{"compound": "Br2 adsorbed on bare α-Al2O3(0001)", "system": "coverage 0.73 per nm², intact", "method": "r2SCAN+rVV10", "E_def,surf [eV]": 0.17, "adsorbate deformation energy [eV]": 0.04, "interaction energy of the deformed adsorbate and surface [eV]": -0.98, "E_ads,nl (nonlocal dispersion part of the adsorption energy) [eV]": -0.19, "change in zero-point energy upon adsorption [eV]": 0.02, "largest harmonic wavenumber of the adsorbed species [cm-1]": 310}
{"compound": "gas-phase dissociative electron attachment e⁻ + Rh(acac)(CO) → Rh(CO)⁻ + acac", "system": "acac: acetylacetonato", "method": "r2SCAN-D4//ωB97X-D3(BJ)", "remark": "not checked against measurements", "thermochemical reaction threshold ΔE(0 K) [eV]": 2.28}
{"compound": "Cu native-oxide surrogate, Cu2O(100) with 5.6 bridging OH per square nanometer", "system": "reaction C6H11* + H2 → C6H12 + H* at a full inhibitor layer of 3-hexyne (bound by hexyne + H* → C6H11*; 2.8 per nm²), 1.43 nm² supercell, gas pressure 10 Pa", "method": "transition-state theory on optB88-vdW//r2SCAN+rVV10", "remark": "r2SCAN+rVV10 missed its lab check on layers' densities and losses; a spin crossing wasn't calculated; with estimated vibrations", "common logarithm of the forward reaction rate coefficient (per second, from the adsorbed state) at 250 °C": -7.6}
{"compound": "Si-terminated NbSi2(10-12) with one Si atom in the surface plane replaced by Br", "system": "Br shifts off the site during geometry optimization", "method": "rev-vdW-DF2", "Br z-coordinate relative to the top atoms of the clean slab (positive towards vacuum) [Å]": 1.09, "Br displacement from the ideal lattice site [Å]": 1.78, "distance between Br and the closest Nb atom [Å]": 2.65, "partial charge on Br from Bader analysis [e]": -0.56, "largest host-lattice atomic displacement u_max [Å]": 0.29}
{"compound": "O interstitial near the amorphous Al2O3/amorphous InGa3Zn2O8 interface", "system": "0.9 Å into the amorphous InGa3Zn2O8 from interface 2, bonded to 1 Al + 1 In + 1 O at charge +2, bonded to 1 Ga + 1 In + 1 Zn at charge -2", "method": "TASK", "remark": "one site in one model; a metastable level in HSE06; the glass itself may hold the carrier; includes a wider rearrangement of the stack; the defect moves or rebonds away from this site; not converged with the cell's size; its depth differs with its charge; the same calculation in HSE06 missed its lab check", "thermodynamic transition level ε(0/-1) relative to the valence band maximum of amorphous InGa3Zn2O8 [eV]": 0.44, "thermodynamic transition level ε(-1/-2) relative to the valence band maximum of amorphous InGa3Zn2O8 [eV]": 0.46}
{"compound": "Ru(0001) with a quarter monolayer of atomic oxygen adsorbed at hcp hollows in a (2×2) arrangement", "system": "surface Ru atom (bonded to 9 Ru, and to I and Ti of the adsorbate; 1.2 Å below the adsorbate-free surface's top heavy atom) beside reacted TiI4 (split into ITi (on O and Ru) and 3 × I (on Ru)), surface coverage 0.99 nm⁻²", "method": "r2SCAN+rVV10", "remark": "other products may be lower", "shortest Ru–Ru bond length [Å]": 2.59, "largest bond length d(Ru–Ru) [Å]": 2.76, "r(Ru_surf–I_ads) [Å]": 2.68, "r(Ru_surf–Ti_ads) [Å]": 3.03}
{"compound": "gas-phase reaction TaF4(NiPr2) → TaF4(NHiPr) + propene", "method": "transition-state theory on r2SCAN-D4//PBE0-D3(BJ)", "remark": "not checked against measurements", "log10(k∞/s⁻¹) at 200 °C": -11.1, "log10(k∞/s⁻¹) at 300 °C": -6.7, "log10(k∞/s⁻¹) at 400 °C": -3.6}
{"compound": "tetragonal (P42/nmc) phase of ZrO2 doped with Gd on 6.25% of cation sites, with 1.56% of the O sites vacant for charge compensation", "system": "Zr30Gd2O63 SQS supercell, one configuration, matched to the polar phase's (111) plane at -2% biaxial strain, own lowest-energy orientation", "method": "PBEsol", "remark": "not checked against measurements", "one third of the trace of the optical dielectric tensor": 5.49}
{"compound": "junction of (0001)-oriented hcp rhenium with (110)-oriented bcc tungsten", "system": "lower crystal first, 15:14 ratio of surface cells, max. strain 0.7%, 11° between close-packed directions of adjacent crystals", "method": "LAK + Landauer transport", "remark": "the same calculation in r2SCAN missed its lab check; an idealized interface; may not be converged", "resistance–area product (RA) [fΩ m²]": 1.37, "mean electron reflection probability for incidence from the lower Re [%]": 71.5, "average reflection probability R for electrons incident from the upper W side [%]": 41.5, "ballistic Landauer conductance per unit area [×10¹⁵ S/m²]": 0.4119}
{"compound": "bare Pt(111)", "system": "one impact of a neutral 6.8 eV Xe atom, incident at 30° from the normal, on a line that passes 0.83 Å from Pt at the top and 1.94 Å from Pt at the top, slab at 0 K, depths below the host's highest atom, negative above it", "method": "r2SCAN molecular dynamics", "remark": "one trajectory, not a mean", "potential energy change ΔV at 126.4 fs along the trajectory [eV]": 2.42, "potential energy change ΔV at 162.4 fs along the trajectory [eV]": 2.52, "potential energy change ΔV at 198.4 fs along the trajectory [eV]": 2.84, "potential energy change ΔV at 234.4 fs along the trajectory [eV]": 2.69, "potential energy change ΔV at 270.4 fs along the trajectory [eV]": 2.59, "potential energy change ΔV at 306.4 fs along the trajectory [eV]": 2.02}
{"compound": "oxidation of the Si-Si linkage in Si(OH)3-SiH3 (a molecular model of silicon) in aqueous media with H2O2 as the oxidant", "system": "with 4 extra water molecules treated explicitly, 1 mol L⁻¹ etchant, oxidation via a multistep mechanism", "method": "LC-ωPBE-D3(BJ)/SMD//B3LYP-D4", "remark": "this method missed its lab check; in ωB97M-V/SMD it lies below a neighboring minimum, so is no barrier from that side", "Gibbs energy of activation for TS1 measured from the separated reactants (Si-O formation and H transfer, 25 °C) [kJ/mol]": 71.0}
{"compound": "monoclinic As2Se3", "space_group": "P21/c", "system": "Ge on Se's site, on the 4e site with 2 As neighbours at a mean 2.43 Å", "method": "r2SCAN+rVV10", "shortest Ge–Se separation, defect charge +2 [Å]": 2.55, "displacement of Ge from the lattice site in charge state +2 [Å]": 1.88, "shortest Ge–As separation, defect charge 0 [Å]": 2.47, "displacement of Ge from the lattice site in charge state 0 [Å]": 0.61, "shortest Ge–As separation, defect charge -1 [Å]": 2.49, "displacement of Ge from the lattice site in charge state -1 [Å]": 0.21}
{"compound": "La-for-Ta substitution in the TaN(001)/a-Al2O3/TaN(001) stack (excess O: 4.8 nm⁻²)", "system": "distance to the outermost electrode plane 0.8 Å, interface 1, neighbours: 5 N, 1 O, sheet density 8.0×10¹³ cm⁻²", "method": "r2SCAN", "remark": "one site in one model", "nearest-neighbour distance of the La atom (La–O) [Å]": 2.36, "Q_Bader(La) [e]": 2.01}
{"compound": "amorphous phase of In-Ga-Zn-O with 1:2:1 cation stoichiometry", "system": "O atom (bonded to 2 Ga and 1 Zn; 3.22 Å from the defect) at an O vacancy holding two H (charge +2; as one H on metal and a hydroxyl; the missing O was bonded to 1 Ga and 3 Zn; nearest metals Zn at 1.8 Å, Zn at 1.9 Å, Zn at 2.1 Å, Ga at 2.4 Å and In at 3.4 Å)", "method": "HSE06 on r2SCAN geometries", "remark": "such values missed their lab check; a learned potential made the glass", "¹⁷O QCC (C_Q) [MHz]": 5.19}
{"compound": "gas-phase dissociation BH(NHMe)2⁺ → BH(NHMe) + NHMe⁺ (rearranged)", "method": "ωB97M-V//ωB97X-D3(BJ)", "remark": "not checked against measurements", "fragmentation energy at 0 K [eV]": 2.97}
{"compound": "wurtzite AlN", "space_group": "P63mc", "system": "C on Al's site, charge -1, C relaxed off the site, no free-carrier scattering, 1e20 defects/cm³, averaged over directions", "method": "r2SCAN + T-matrix and Boltzmann transport", "remark": "this method missed its lab check on dopants that give free carriers; the defect's scattering is probably a little low", "κ_L reduction at room temperature [%]": 47, "Δ(1/κ) at room temperature [m K/kW]": 2.6}